First-principles data

- InMgRhZr [F-43m], (110) slab, film thickness 4.6 Å: HSE06 computed band gap 0.00 eV